Calculated properties

At the r2SCAN+rVV10 level, Pd3Au3Ga2 (P-62m) shows a N(E) within ~0.4 eV of EF of 0.364 states/eV per atom.

According to GGA-PBEsol, a neutral missing Ga atom in hexagonal Sc2PdGa3 (P63/mmc, no. 194) (36-atom cell) has a N(E) within ~0.4 eV of EF of 0.798 states/eV per atom.

At the HSE level, tetragonal Ta4V4Fe3Co (P4/nbm, no. 125) (remark: doubtful: the cell isn't fully relaxed) shows a ΔEf of 0.3 eV per atom.

According to HSE, the (100) surface of TiPt5 (Cmmm) (7.7 Å film) has a theoretical energy band gap of 0.0 eV.

According to r2SCAN+SOC, a sheet of TaSeTe (P3m1) (1 layer) has a N(E) within ~0.2 eV of EF of 0.693 states/eV per atom.

At the GAM level, a rhombohedral Rh3Co4(11-20) slab (R-3m, no. 166) (5.2 Å film) shows a N(E) within ~0.2 eV of EF of 1.159 states/eV per atom, a spin polarization near EF of -72.74 % and a largest single-site spin moment (m_max) of 2.092 μB.

At the HSE level, substitutional Bi on the Se site (site 3 of 7) in rhombohedral Cd5Zn2Se7 (R3m, no. 160) (1 in 21) shows a substitution energy of 2.7 eV.

At the r²SCAN level, substitutional Ag on the Na site in trigonal KNaOsCl6 (P312, no. 149) (1 in 6) shows a total magnetic moment per cell of 12 μB and a largest single-site spin moment (m_max) of 1.340 μB.

According to PET-OMAD-S (machine-learned potential), a neutral Bi-on-Rh antisite in RhPt2Bi4 (C2/m) (28-atom cell, from the pure elements) has an E_form of 2.2 eV.

According to PET-OMAD-S (machine-learned potential), an anticotunnite lithium oxide(0 1 0) slab (6.2 Å film) has a surface energy σ of 0.8 J/m^2.

At the r²SCAN level, a Heusler TiFe2Al(1 1 0) slab (8.1 Å film) (remark: doubtful) shows a vacuum work function of 4.5 eV.

According to GGA-PBEsol, orthorhombic Ti2RuPt5 (Pbam, no. 55) has a N(E) within ~0.4 eV of EF of 0.518 states/eV per atom.